First-principles data

Formula, Space group, System, Method, Remark, Result
Sn4HgSeTe4, R3m, -, HSE06 hybrid DFT, doubtful, calculated smallest direct gap 0.769 eV
ordered In0.75Ga0.25P0.75As0.25, Pm, pressurized to 6 GPa, DFT-LDA, -, atomic volume 22.5 Å³/atom
RaCd2Sb2, P-3m1, -, HISS+SOC, -, atomic volume 33.6 Å³/atom
Li3MoO3F3, R3, -1% (0001) biaxial strain, r2SCAN meta-GGA, -, static relative permittivity 9.3
Ti2MoSn, Cmcm, -, PBEsol+DMFT, -, highest long-lived on-site d-electron moment in the paramagnetic (PM) phase 0.103 Bohr magnetons; largest instantaneous d-shell magnetic moment 1.683 Bohr magnetons; quasiparticle mass renormalisation 1.168
AgAuAl2Se4, I-4, -, HSE06 hybrid DFT, -, effective mass of electrons 0.14 mₑ
LiHfPdGa, F-43m, -, SOGGA, -, second-order elastic constant C44 107.9 GPa; polycrystalline Poisson's ratio ν (Hill average) 0.278; longitudinal sound velocity vl (polycrystalline) 4.768 km s⁻¹; S-wave velocity of the polycrystalline material 2.644 km s⁻¹; Debye temperature from elastic constants 356.1 K
Sc3Sn, P63/mmc, -, HSE06 hybrid DFT, without LO-TO splitting, highest phonon wavenumber at q = 0 (without LO–TO splitting) 260 cm-1
ScSb2SeS3Br, Cm, -, r2SCAN+D3(BJ)-ATM, -, calculated E_gap 1.57 eV
Pb6CdSe7, I4/mmm, -, HSE06 hybrid DFT, -, calculated E_gap 0.94 eV
Sc2ZrAgCu2Al3, Amm2, -, HSE06 hybrid DFT, -, atomic volume 17.5 Å³/atom
Rb3TlCl4, I4/mmm, -, rev-vdW-DF2, -, E_f -1.90 eV/atom
ordered Cd0.4Zn0.6Se0.6Te0.2S0.2, Cm, -, ωB97X, -, calculated E_gap 5.85 eV
Sc3GaO, Pm-3m, -, SevenNet-l3i5 (machine-learned potential), -, atomic volume 16.4 Å³/atom
NiAg2Cu3, P2/m, -, EAM (force field), without LO-TO splitting, highest phonon wavenumber at q = 0 (without LO–TO splitting) 235 cm-1
RbBe4As3, P4/mmm, on the lattice of KBe4As3, PBEsol0, -, calculated E_gap 1.71 eV
HgPb3Se3Te, R3m, pressurized to 2 GPa, GGA-PBEsol, without LO-TO splitting, highest phonon wavenumber at q = 0 (without LO–TO splitting) 149 cm-1
KZn2InSe4, I222, -, r2SCAN meta-GGA, doubtful, orientationally averaged effective hole mass (harmonic average) 0.873 mₑ
LaRh2Zn3, P6/mmm, -, SevenNet-l3i5 (machine-learned potential), -, second-order elastic constant C44 49.64 GPa; polycrystalline Poisson's ratio ν (Hill average) 0.435; longitudinal sound velocity vl (polycrystalline) 4.086 km s⁻¹; S-wave velocity of the polycrystalline material 1.388 km s⁻¹; Debye temperature from elastic constants 179.0 K
MgAgInSn, P3m1, -, GGA-PBEsol, -, atomic volume 24.0 Å³/atom
MoFe3, I4/mmm, -, r2SCAN meta-GGA, doubtful: it relaxed to a cell whose proportions differ from the given one's by over 8%, E_f 0.25 eV/atom
NaBaHgBi, F-43m, -, r2SCAN meta-GGA, -, effective mass of electrons 0.19 mₑ
ScPt2Ga, P63/mmc, -, r2SCAN meta-GGA, -, E_f -1.12 eV/atom
Zn2Ge2P3Bi, C2, -, r2SCAN meta-GGA, -, lowest optical-branch frequency at the BZ center (negative for an imaginary mode) 68.84 cm-1